Computed values

HSE06 hybrid DFT predicts that the yttrium-carbon pair (YAl–CO) in corundum (Al2O3) (lowest-energy configuration for each charge state) (remark: the supercell may bias an open shell's anisotropy; not checked against measurements) has an algebraically smallest eigenvalue of P_ij, the elastic dipole tensor, in the -1 charge state with E_F at the valence-band edge (positive if the crystal expands) of 20.2 eV, a middle of the three eigenvalues of the elastic dipole P, charge state q = -1, Fermi level pinned at the VBM, P > 0 for expansion of 37.3 eV and a highest elastic dipole principal value for the defect with charge -1, Fermi level at the top of the valence band (expansion positive) of 40.7 eV.

HSE06 hybrid DFT predicts that interstitial cobalt (Co_i) in polar orthorhombic HfO2 (space group Pca2_1, #29) (lowest-energy structure on the migration pathway) (remark: the supercell may bias an open shell's anisotropy; not checked against measurements) has a lowest principal value of the force dipole tensor at defect charge q = 0 (positive when it dilates the crystal) of 9.8 eV, a median of the three elastic dipole tensor eigenvalues for the defect with charge 0 (positive when the crystal tends to expand) of 11.9 eV and a highest principal component of the elastic dipole tensor, P_max (charge state 0, positive for expansion of the host) of 14.6 eV.

r2SCAN meta-GGA gives the beryllium-manganese pair (Be_i–Mn_Ga) in wurtzite GaN (space group P6_3mc, #186) (lowest-energy configuration for each charge state) (remark: the pair may not be bound; not checked against measurements) an algebraically smallest eigenvalue of P_ij, the elastic dipole tensor, in the +3 charge state with E_F at the valence-band edge (positive if the crystal expands) of 6.1 eV, a middle of the three eigenvalues of the elastic dipole P, charge state q = +3, Fermi level pinned at the VBM, P > 0 for expansion of 10.2 eV and a highest elastic dipole principal value for the defect with charge +3, Fermi level at the top of the valence band (expansion positive) of 16.0 eV.